First-principles data

Q: What does DFT-r2SCAN give for Sr2Pd3PtIn4 in P-4m2, no. 115?
A: The average net Bader charge per Sr atom is 1.44 e, the average net Bader charge per Pd atom is -0.95 e, the average net Bader charge per Pt atom is -1.21 e and the average net Bader charge per In atom is 0.30 e.

Task: estimate the DFT-r2SCAN result for Bi5TiNbWO15 in C2.
Answer: average net Bader charge per Bi atom 2.00 e, average net Bader charge per Ti atom 2.32 e, average net Bader charge per Nb atom 2.83 e, average net Bader charge per W atom 3.12 e and average net Bader charge per O atom -1.22 e

Q: What does DFT-r2SCAN give for Cm5Ru2O12 in C2/m, no. 12?
A: The Bader partial charge averaged over Cm sites is 2.14 e, the average net Bader charge per Ru atom is 1.92 e and the average net Bader charge per O atom is -1.21 e.

Q: What does DFT-r2SCAN give for Sc2ZrAl6 in P6/mmm?
A: The average net Bader charge per Sc atom is 1.35 e, the average net Bader charge per Zr atom is 1.06 e and the average net Bader charge per Al atom is -0.63 e.

Task: estimate the r2SCAN+U result for WP3O9 in Cc, no. 9.
Answer: average net Bader charge per W atom 2.23 e, average net Bader charge per P atom 3.91 e and average net Bader charge per O atom -1.55 e

Q: What does DFT-r2SCAN give for β′-AgZn in Pm-3m, no. 221?
A: The average net Bader charge per Ag atom is -0.31 e and the average net Bader charge per Zn atom is 0.31 e.

Task: estimate the DFT-r2SCAN result for MgCu2-type TmAl2.
Answer: average net Bader charge per Tm atom 1.27 e and average net Bader charge per Al atom -0.64 e

Task: estimate the DFT-r2SCAN result for NaPr2RuO6 in P21/c, no. 14.
Answer: average net Bader charge per Na atom 0.86 e, average net Bader charge per Pr atom 2.23 e, average net Bader charge per Ru atom 2.09 e and average net Bader charge per O atom -1.24 e

Q: What does r2SCAN+U give for KCu2H3Se2O10 in C2/m, no. 12?
A: The average net Bader charge per K atom is 0.89 e, the average net Bader charge per Cu atom is 1.33 e, the average net Bader charge per H atom is 0.64 e, the average net Bader charge per Se atom is 2.98 e and the average net Bader charge per O atom is -1.14 e.

Task: estimate the DFT-r2SCAN result for NbNi7Pt4 in P-1, no. 2.
Answer: average net Bader charge per Nb atom 1.47 e, average net Bader charge per Ni atom 0.14 e and average net Bader charge per Pt atom -0.62 e

Q: What does DFT-r2SCAN give for LaRhPdGe2 in P4/nmm, no. 129?
A: The average net Bader charge per La atom is 1.61 e, the average net Bader charge per Rh atom is -0.65 e, the average net Bader charge per Pd atom is -0.89 e and the average net Bader charge per Ge atom is -0.04 e.

Task: estimate the r2SCAN+rVV10 result for Bi(TeO3)I in P21/c, no. 14.
Answer: average net Bader charge per Bi atom 1.92 e, average net Bader charge per Te atom 2.33 e, average net Bader charge per I atom -0.54 e and average net Bader charge per O atom -1.24 e

Task: estimate the DFT-r2SCAN result for Ba2Pd4AlSn in P-3m1, no. 164.
Answer: average net Bader charge per Ba atom 1.28 e, average net Bader charge per Pd atom -0.98 e, average net Bader charge per Al atom 1.19 e and average net Bader charge per Sn atom 0.18 e

Task: estimate the DFT-r2SCAN result for TiNb2Te4 in C2/m, no. 12.
Answer: average net Bader charge per Ti atom 1.34 e, average net Bader charge per Nb atom 1.03 e and average net Bader charge per Te atom -0.85 e

Q: What does DFT-r2SCAN give for YScAg2Ge2 in P3m1?
A: The average net Bader charge per Y atom is 1.70 e, the average net Bader charge per Sc atom is 1.59 e, the average net Bader charge per Ag atom is -0.70 e and the average net Bader charge per Ge atom is -0.95 e.

Q: What does DFT-r2SCAN give for LaRuZn2 in C2/c, no. 15?
A: The average net Bader charge per La atom is 1.26 e, the average net Bader charge per Ru atom is -0.91 e and the average net Bader charge per Zn atom is -0.18 e.

Task: estimate the r2SCAN+rVV10 result for yellow-phase caesium lead triiodide.
Answer: average net Bader charge per Cs atom 0.82 e, average net Bader charge per Pb atom 1.01 e and average net Bader charge per I atom -0.61 e

Task: estimate the r2SCAN+rVV10 result for BaBiBSe4 in C2/m, no. 12.
Answer: average net Bader charge per Ba atom 1.50 e, average net Bader charge per Bi atom 1.09 e, average net Bader charge per B atom 1.09 e and average net Bader charge per Se atom -0.92 e

Task: estimate the DFT-r2SCAN result for BaMg3TiN4 in Cm, no. 8.
Answer: average net Bader charge per Ba atom 1.37 e, average net Bader charge per Mg atom 1.68 e, average net Bader charge per Ti atom 1.95 e and average net Bader charge per N atom -2.09 e

Task: estimate the DFT-r2SCAN result for Zr4GeC2 in Cmcm.
Answer: average net Bader charge per Zr atom 1.54 e, average net Bader charge per Ge atom -1.81 e and average net Bader charge per C atom -2.18 e

Q: What does DFT-r2SCAN give for Mn3Ir in Pmmn?
A: The average net Bader charge per Mn atom is 0.56 e and the average net Bader charge per Ir atom is -1.67 e.

Q: What does DFT-r2SCAN give for CuAgSn in Immm, no. 71?
A: The average net Bader charge per Cu atom is -0.04 e, the average net Bader charge per Ag atom is -0.18 e and the average net Bader charge per Sn atom is 0.22 e.

Task: estimate the r2SCAN+U result for Mg14MnFeO16 in P4/mmm, no. 123.
Answer: average net Bader charge per Mg atom 1.74 e, average net Bader charge per Mn atom 1.46 e, average net Bader charge per Fe atom 1.39 e and average net Bader charge per O atom -1.70 e

Q: What does DFT-r2SCAN give for Sr4TiRuO8 in Cmmm, no. 65?
A: The average net Bader charge per Sr atom is 1.60 e, the average net Bader charge per Ti atom is 2.29 e, the average net Bader charge per Ru atom is 1.84 e and the average net Bader charge per O atom is -1.32 e.